{"compound": "Ga5N2PAs2(11-20)", "space_group": "R3m", "system": "3.6 Å film", "method": "hybrid DFT (HSE06)", "VBM depth below vacuum [eV]": 6.07}
{"compound": "RaPtBr3Cl3", "space_group": "Cm", "method": "PET-MAD-S 1.6 (machine-learned potential)", "average volume per atom [Å³ per atom]": 30.1}
{"compound": "Rb2KTcO4", "space_group": "I-4", "system": "(100) surface, 15.8 Å film", "method": "hybrid DFT (HSE06)", "computed band gap Eg [eV]": 1.65}
{"compound": "Ag2SbS3", "space_group": "Imm2", "method": "DFT (PBEsol)", "average volume per atom [Å³ per atom]": 23.2}